MS1 predicts that orthorhombic perovskite yttrium indium oxide (biaxially strained by +0.8% in the (010) plane) has a calculated minimum direct band gap of 3.158 eV. r2SCAN gives ZnTlInSnP4 (I-4) a mean atomic volume of 24.6 Å3/atom. CHGNet 0.3.0 (machine-learned potential) gives Cs$_{3}$Ag$_{2}$Cl$_{2}$Br$_{3}$ (I4/mmm, #139) (+2% [110] uniaxial strain) a mean atomic volume of 39.4 Å3/atom. HISS gives Zr$_{3}$NbGa$_{2}$N$_{2}$ (P3m1, #156) (lattice fixed to that of Ti$_{3}$NbGa$_{2}$N$_{2}$) a calculated band gap of 0.00 eV. PET-MAD-S 1.6 (machine-learned potential) gives Ba$_{3}$Lu$_{2}$O$_{7}$ (I4/mmm, #139) a lowest zone-centre optic mode frequency (negative when imaginary) of 57.37 cm-1. LDA predicts that ZnGa$_{2}$Se$_{2}$S$_{2}$ (C2, #5) has an electron effective mass m* of 0.15 m_0. rMS-RPBEl predicts that ordered Zr$_{0.5}$Ti$_{0.5}$Ta$_{2}$Mo$_{3}$ (C2/m, #12) (at 7.5 gigapascals) has a mean atomic volume of 16.1 Å3/atom. DD-r²SCANH predicts that BaLa$_{2}$SnO$_{6}$ (R3, #146) has a calculated minimum direct band gap of 6.114 eV. PBEsol gives ordered Sc$_{0.5}$In$_{0.5}$N (R3m, #160) a low-frequency dielectric constant of 12.6. PBEsol predicts that Ge$_{3}$Si$_{2}$C (P3m1, #156) (remark: without LO-TO splitting) has a top zone-centre optical mode of 738 cm-1. r2SCAN predicts that Hf4AsPTe4 (C2/m) (remark: doubtful: it includes the strain energy of another functional's geometry) has a ΔH$_{f}$ of -1.11 eV per atom. r2SCAN predicts that ordered Hf$_{0.5}$Zr$_{0.5}$Li (P4mm, #99) (lattice fixed to that of HfZrAg$_{2}$) has a lowest zone-centre optic mode frequency (negative when imaginary) of 131.1 cm-1. HSE06 predicts that Ba$_{2}$Sb$_{2}$O$_{7}$ (Imma, #74) has a mass density of 6.467 g/cc, a mean nearest-neighbour distance of 2.076 Å, an a of 7.662 Å, a unit-cell edge length b of 10.60 Å, a lattice constant c of 7.972 Å and a ⟨d$_{NN}$⟩ (Sb site, 6-fold coordination) of 2.011 Å. LDA predicts that ZrGa$_{2}$Al (P4/mmm, #123) (remark: doubtful) has an average v$_{F}$ of 6.944 10⁵ m/s. r2SCAN gives ScAl3N4 (Amm2) (at 8 GPa) an a of 3.131 Å, a unit-cell edge length b of 6.309 Å, a lattice constant c of 8.895 Å, a mass density of 3.439 g/cc, a mean nearest-neighbour distance of 1.892 Å and a minimum distance from N to its nearest neighbors of 1.848 Å. SevenNet-l3i5 (machine-learned potential) predicts that Ag2ZnZrTe4 (I-4) (remark: without LO-TO splitting) has a top zone-centre optical mode of 203 cm-1.